Calculated properties

When a 2D slab of I2Pb (Cmce, orthorhombic) (1 layer thick) is calculated with rSCAN, the E_vac − E_VBM is 6.65 eV.

When the (0001) surface plane of beta-Ge3N4 (6.2 Å thick layer) is calculated with PBEsol, the E_vac − E_VBM is 6.28 eV.

We ran PBEsol+D3(BJ) on a (0001)-cut slab of O2Si (~7 Å thick, outermost O replaced by Se) and found that its E_vac − E_VBM is 6.28 eV.

When a 2D slab of GaInS2 (R3m, rhombohedral) (1 layer thick) is calculated with PBE+D3(BJ) (remark: doubtful), the E_vac − E_VBM is 6.21 eV.